H loss from adsorbed AlH(CH₃)₂ to give Al(CH₃)₂* and H* on the Al/Ir termination of IrAl(110) after preadsorption of 7.8 Cl atoms nm⁻², 1.02 nm² cell by harmonic transition-state theory on RPBE//rev-vdW-DF2 (remark: an adsorbed state may be short-lived; it may split as it lands; the saddle has no imaginary mode on a rigid slab; the layer rearranges into a higher form than its reference, and a lower one may exist; the saddle is mainly another motion than the bond's breaking) -> log10 of the forward rate constant in s⁻¹ at 200 °C 9.7, log10 of the forward rate constant in s⁻¹ at 300 °C 10.1, log10 of the forward rate constant in s⁻¹ at 400 °C 10.4
W(110) (clean surface), N atom (in C2H6N; bonded to 2 C, and to 2 W of the surface) of the adsorbed product of the step Ta(NMe2)5 → Ta(NMe2)4* + NMe2*, coverage 0.88 per nm² by r2SCAN ΔSCF on r2SCAN+rVV10 geometries (remark: not checked against measurements; the product may have lower forms) -> core-level N 1s binding-energy shift (relative to N bonded to 2 C and Ta in gaseous Ta(NMe2)5, a mean over 5 such atoms, after adding the adsorbate-free surface's work function) 0.80 eV, initial-state part of the N 1s shift (relative to N bonded to 2 C and Ta in gaseous Ta(NMe2)5, a mean over 5 such atoms, after adding the adsorbate-free surface's work function) 2.85 eV, final-state (screening) part of the N 1s shift (relative to N bonded to 2 C and Ta in gaseous Ta(NMe2)5, a mean over 5 such atoms, after adding the adsorbate-free surface's work function) -2.05 eV
bare TiN(100), reaction B2H6 → H* + B2H5* (dissociative adsorption), 1.16 nm² cell by rev-vdW-DF2//r2SCAN+rVV10 (remark: not checked against measurements) -> reactant adsorption energy (negative if bound) -0.45 eV, ΔE_rxn from the separated reactants to the product 0.82 eV
amorphous In-Ga-Zn-O (In:Ga:Zn = 4:1:1), O atom (bonded to 2 In and 1 Zn; 3.73 Å from the defect) at an O vacancy holding two H (charge +2; as one H on metal and a hydroxyl; the missing O was bonded to 4 In; nearest metals In at 2.1 Å, In at 2.3 Å, In at 2.5 Å, In at 2.6 Å and Ga at 3.3 Å) by HSE06 on r2SCAN geometries (remark: such values missed their lab check; a learned potential made the glass) -> nuclear quadrupole coupling constant C_Q of ¹⁷O 5.19 MHz
As₂Se₃ in the amorphous state, one H2O molecule, at one cell's bottleneck, centred 2.07 Å from the nearest atom of the undisturbed glass, closest contact H to Se 2.15 Å by PBE0-D3(BJ) on r2SCAN+rVV10 geometries (remark: not checked against measurements; a learned potential made the glass; one of the path's saddles is unconfirmed, so the barrier may be too low; a lower path may be missing) -> ETS − E_gas for permeation (TS: highest point of the easiest path through the glass, gas: free-gas reference state) 0.43 eV, diffusion barrier (highest point on the lowest-barrier path through the glass, relative to the lowest-energy site) 0.93 eV
the reaction SiI3OC(CH3)(CHC(CH3)(O))* → SiI2OC(CH3)(CHC(CH3)(O))* + I* on Co/Si-terminated CoSi2(110) by harmonic transition-state theory on optB88-vdW//rev-vdW-DF2 (remark: the same calculation in rev-vdW-DF2 missed its lab check on barriers; a lower, chelated state may have been missed; the saddle has no imaginary mode on a rigid slab) -> log10 of the forward rate constant in s⁻¹ at 200 °C 10.8, log10 of the forward rate constant in s⁻¹ at 300 °C 11.1, log10 of the forward rate constant in s⁻¹ at 400 °C 11.4
H in an interstitial site at the Ti(0001)/tetragonal MoSi₂(110) coincidence interface, one solute atom per 0.71 nm², matched at 4:9 surface cells, rotated by 0.1°, Ti strained by 2.8% and 2.5% by RPBE (remark: the same calculation in r2SCAN missed its lab check; an idealized interface, with no sites tried inside the Ti; the conductor would break within itself first) -> Rice-Wang embrittlement energy per solute atom, signed negative for embrittlers and positive for cohesion enhancers, solute ending up on the MoSi₂ fracture surface 0.38 eV
zinc-blende ZnS (F4̄3m), P_S defect, net spin 1 μB at charge +2 and 0 μB at charge +1 by HSE06 (remark: one charge is never the lowest (negative U)) -> configuration coordinate displacement ΔQ for the +2/+1 transition 4.54 amu^½ Å, largest atom displacement on changing charge state, +2/+1 0.43 Å
GaN(101̄0), otherwise clean, with a single Si in the closest top site of the same kind not bonded to the site, reaction NH3(g) + CH3* → NH2* + CH4(g) (exchange with a surface group; the molecule's H atom bonds to the surface group's C atom, and the rest of the molecule stays on the surface) at a surface Ga atom, a neighbouring N bears H, 1.32 nm² cell by transition-state theory on HSE06-D3(BJ)//r2SCAN+rVV10 (remark: not checked against measurements; a barrierless path may exist; its electronic state is in doubt) -> log10 of the reaction rate per free site in s⁻¹ from the gas at 1 Torr and 1100 °C 4.6, log₁₀ of the first-order rate constant for reaction from the adsorbed state, in s⁻¹, at 700 °C 7.9, log₁₀ of the first-order rate constant for reaction from the adsorbed state, in s⁻¹, at 900 °C 8.8, log₁₀ of the first-order rate constant for reaction from the adsorbed state, in s⁻¹, at 1100 °C 9.5
V_As close to the interface of Al₂O₃ and As-terminated GaAs(001), 6.5 Å into the GaAs from interface 1, the upper As-terminated (001) face of GaAs against Al2O3, at a site bonded to 4 Ga by HSE06 (remark: one site in one model; one charge is only metastable; this method missed its lab check; includes rebonding) -> ε_vert(+2→+1) − E_VBM(GaAs) 0.41 eV, relaxation energy after the vertical transition from charge +2 to +1 0.78 eV, configuration coordinate displacement ΔQ for the +2/+1 transition 10.5 amu^½ Å
amorphous In-Ga oxide (In:Ga = 1:2), O atom (bonded to 1 In and 2 Ga; 2.63 Å from the defect) at interstitial H (charge -1; as a hydroxyl; nearest metals Ga at 2.5 Å, Ga at 2.6 Å, In at 2.8 Å, In at 3.0 Å and In at 3.1 Å) by r²SCAN (remark: not checked against measurements; a learned potential made the glass; metals trap two of the electrons, and in HSE06 such forms are almost never as stable as charge +1; includes a lasting rearrangement of the glass; without the cell's charged background, about 0.2 eV higher per unit of positive charge; with the core hole its sign may differ) -> initial-state O 1s binding energy relative to the average for oxygen in the defect-free film 0.27 eV, O 1s binding energy shift in the initial-state approximation, relative to the same atom without the defect 0.00 eV
β-ZrF4(-111), reaction Zr* + 4 F* + 3 CH3OH(g) → Zr vacancy + ZrF(OCH3)3(g) + 3 HF(g) at a top Zr atom (originally bonded to 6 F), 1.80 nm² cell by HSE06-D3(BJ)//r2SCAN+rVV10 (remark: r2SCAN+rVV10 missed its lab check on which materials etch) -> overall reaction energy, normalised to the number of atoms removed 3.62 eV
θ-aluminium oxide (C2/m), Ga_Al-Mg_Al complex, charge 0, spin 1/2, on the Al site with 4 O at a mean 1.77 Å and the Al site with 6 O at a mean 1.93 Å, about C1 symmetry, nucleus: Ga with 4 O at 1.82 to 1.84 Å, part of the defect, 4.23 Å from the atom with the most spin by HSE06 (remark: HSE06, which gave the structure, may spread the hole too far; the isotropic part lacks core polarization) -> A_iso(⁶⁹Ga) -3.21 MHz, axial hyperfine coupling constant b of ⁶⁹Ga (with A∥ = a + 2b) 0.23 MHz
amorphous InGaZnO₄ surface with 6.9 OH groups per nm², band of the O-H stretch of hydrogen-bonded OH bonded to two Zn (one mode per cell) at the reacting site before the step O-H* + O-SiH2(NHtBu)* → (O)2SiH2* + tBuNH2 (earlier: SiH2(NHtBu)2 binds at O-H and loses NHtBu as tBuNH2), 1.2 nm² cell by rev-vdW-DF2 (remark: not checked against measurements; one small patch, and a learned potential made the glass) -> infrared band strength per cell for out-of-plane polarisation 19 km/mol
a single H adatom on monolayer 1T-SnS2 by r2SCAN+rVV10 (remark: this method missed its lab check on barriers; may depend on the cell and k-mesh) -> lowest-barrier direction's hop activation energy 0.414 eV
(110)-oriented germanium in which every top surface atom carries one H atom, etch step (*Ge)(*GeH)2Ge• + CH3F(g) → (*Ge)(*GeH)2GeF + CH3(g) (the dangling bond taking F from CH3F), 1.36 nm² cell by r2SCAN+rVV10 -> product Ge-F bond length (new bond) 1.78 Å
gas-phase reaction MoOCl4 + Si(OOH)(OSiH3)3 → Mo(OOSi(OSiH3)3)(OH)Cl4, second reactant: a molecular model of a hydroperoxide; surface modeled: silica by ωB97M-V//ωB97X-D3(BJ) (remark: not checked against measurements; the new group bends back onto the metal, which a surface may not allow) -> ΔH_rxn at 298 K 28.9 kJ mol⁻¹
Si0.5Ge0.5(100)-(2×1), with one F on each dimer atom, etch step (*Ge)GeF3 + H(g) → *Ge• + GeHF3(g) (H• breaking the last Ge-Ge back bond; once the site has reacted with 2 F2), 1.22 nm² cell by HSE06-D3(BJ)//r2SCAN+rVV10 with a ωB97M-V cluster correction (remark: not checked against measurements; its electronic state is in doubt; one random arrangement of the alloy) -> energy change from the separated reactants to the products as adsorbed, desorption not included -1.83 eV, desorption energy of the gaseous reaction product 0.64 eV
polar orthorhombic (Pca21) Hf₀.₅Zr₀.₅O₂ with Ti on 12.5% of the cation sites, (001) film at 0% biaxial strain, one quasi-random Hf14Zr14Ti4O64 cell, uniform polarization reversal with the polar and spacer layers swapping roles by HSE06 on r2SCAN+rVV10 geometries (remark: not checked against measurements) -> switching barrier Eb 43.4 meV per formula unit
Zn₂SiO₄ in the amorphous state, reaction Zn-O + H2 → Zn-H + H-O of one molecule with one Zn-O bond, at one 2.01 Å bond picked for a low product, with the attacked Zn bonded to 5 O, and the leaving O to 1 Si and 2 Zn at angles of 95° and 140° to the bond by r2SCAN+rVV10 (remark: this method missed its lab check on reaction energies; a learned potential made the glass; other bonds change too; the search is unsure in glasses with a metal; reducing the cations instead may be far more favourable) -> product-state energy with the free molecule plus empty glass as the zero of energy (negative = more stable) -0.67 eV
substrate-free ZrO₂ film with a thickness of 8 cation layers, cut parallel to the (110) plane of the polar Pca21 crystal, polar axis c, with 3 × (O replaced by 2 F) on each face per 37 Å² cell by one-shot HSE06 on r2SCAN+rVV10 orbitals and geometries (remark: not checked against measurements; it may have no barrier to the lower form; only metastable) -> surface energy (mean of both faces, relative to the crystal and free HF and H2O at 0 K) -0.98 J/m^2, E_form referenced to monoclinic P21/c bulk and free molecular HF and H₂O at 0 K -222.8 meV per cation
cleavage of ZrBr₃* into ZrBr₂* + Br* on a D0₂₃ ZrAl₃(110) slab terminated by Al by r2SCAN+rVV10//rev-vdW-DF2 (remark: this method puts whole depositions too far uphill) -> energy of reaction with all species adsorbed separately -0.30 eV
surface reaction AlF* + H* = Al* + HF* on the Al/Ru-terminated (110) facet of RuAl by rev-vdW-DF2 (remark: this method puts whole depositions too far uphill) -> energy of reaction with all species adsorbed separately 2.31 eV
cubic Y2O3 (Ia-3), Si on Y's site next to Zr on Y's site, charge -2, on the Y site with 6 O at 2.25 to 2.33 Å and the Y site with 6 O at 2.28 Å by r²SCAN (remark: such values missed their lab check) -> initial-state ΔBE(O 1s) vs. defect-free crystal (single atom at r = 2.0 Å from defect center) -0.92 eV, initial-state ΔBE(O 1s) vs. defect-free crystal (single atom at r = 2.1 Å from defect center) -0.58 eV, initial-state ΔBE(O 1s) vs. defect-free crystal (single atom at r = 2.3 Å from defect center) 0.17 eV, initial-state ΔBE(O 1s) vs. defect-free crystal (single atom at r = 3.1 Å from defect center) 0.06 eV, initial-state O 1s ΔBE referenced to the defect-free host (1 atom, distance to defect center 3.2 Å, algebraic minimum over 2 nonequivalent sites at that distance) -1.14 eV, initial-state ΔEB(O 1s) w.r.t. perfect crystal (one atom at r = 3.2 Å from defect center, higher-valued of 2 site types at this r) -0.17 eV